Mo(N(CH3)2)4 adsorbed on Mo(110) precovered with 1.7 N(CH3)2 per nm², 1.75 nm² cell
functional: RPBE//rev-vdW-DF2
remark: the same calculation in rev-vdW-DF2 missed its lab check on clean surfaces; an adsorbed state may be short-lived
change in adsorption energy relative to the clean surface (positive = weaker binding): 0.70 eV

ZnInGaO₄ [R3m, No. 160], platinum dopant on an indium site, ordered model, charge +1, no free-carrier scattering, 1e20 defects/cm³, 300 K, relaxation-time approximation
functional: HSE06 (partly with r2SCAN force constants) + T-matrix and Boltzmann transport
remark: the same calculation in r2SCAN missed its lab check on dopants that give free carriers; the defect's scattering is probably a little low; the real, disordered material conducts heat much less well
vibrational frequency below which modes carry 50% of the phonon heat flux: 1.7 THz
phonon mean free path ℓ at which the normalised accumulated κ is 50%: 190 nm

low-cristobalite SiO₂(101) carrying 4.9 Si-H moieties per nm², reaction HfCl4 → HfCl3* + Cl* (opening one of the surface's Si-O bonds), 1.63 nm² cell
functional: HSE06-D3(BJ)//r2SCAN+rVV10
remark: not checked against measurements
reaction energy from the separated reactants to the adsorbed products: 0.44 eV

H interstitial defect in the vicinity of the monoclinic ZrO₂(001)/a-SiO₂ interface, 0.9 Å into the amorphous SiO2 from interface 1, bonded to 1 O at charge +1, bonded to 1 Si at charge -1
functional: HSE06
remark: one site in one model; the H stays a proton, with its electrons on the stack's own atoms
net spin magnetic moment in charge state 0: 1 Bohr magnetons
shortest bond length of the H atom, to O, charge state 0: 0.968 Å
IAO charge of the H atom, charge state 0: 0.43 e
maximum Hirshfeld spin moment on a single atom (Zr), charge state 0: 0.47 Bohr magnetons

bare Ru(0001), reaction [C3H9OSi]* + Hf(NMe2)4 → NMe2* + [C3H9OSi]Hf(NMe2)3* (Hf(NMe2)4 = tetrakis(dimethylamido)hafnium) at a full inhibitor layer of methoxytrimethylsilane (bound by SiMe3(OMe) → SiC4H11O* + ½ H2; 2.5 per nm²), less one molecule per cell,, 1.57 nm² cell
functional: rev-vdW-DF2//r2SCAN+rVV10
remark: not checked against measurements
reaction energy from the separated reactants to the adsorbed products: -0.50 eV

M-phase (P21/c) HfO₂ (010) film with 6 layers of metal ions and vacuum on both sides, with 1 NH3 taken up on each face per 26 Å² cell
functional: one-shot HSE06 on r2SCAN+rVV10 orbitals and geometries
remark: not checked against measurements; sensitive to the arrangement of H; the k-mesh can miss a band edge
VBM depth below the mean vacuum level of the two faces: 7.00 eV
mean of the top- and bottom-surface EAs: 1.45 eV
calculated energy gap (counting any surface states): 5.56 eV

(100)-oriented silicon with 13.5 × 10¹⁴ fluorine atoms/cm² added to its bare p(2×2) asymmetric-dimer surface, one impact of a neutral 25 eV Ar atom, incident along the normal, aimed at a point 0.1 Å from the middle of the widest gap between the top atoms, on a line that passes 1.44 Å from F 0.5 Å below the top and 0.89 Å from Si 3.5 Å below the top, slab at 0 K, depths below the host's highest atom, negative above it
functional: r2SCAN molecular dynamics
remark: one trajectory, not a mean
projectile nearest-neighbour distance after 38.7 fs: 2.33 Å
projectile nearest-neighbour distance after 46.1 fs: 2.09 Å
projectile nearest-neighbour distance after 55.5 fs: 1.70 Å
projectile nearest-neighbour distance after 181.6 fs: 2.70 Å
projectile nearest-neighbour distance after 358.5 fs: 3.01 Å
projectile nearest-neighbour distance after 469.5 fs: 2.47 Å

antipolar orthorhombic (Pbca) ZrO₂ doped with 3.12 cat.% Mg, charge-compensated by oxygen vacancies on 1.56% of the O sites, clamped to the polar phase's (001) plane at 0% biaxial strain, in its own lowest orientation, one quasi-random Zr31MgO63 cell
functional: PBEsol
remark: not checked against measurements
film energy relative to the polar orthorhombic phase (Pca2_1) film: -7.2 meV per formula unit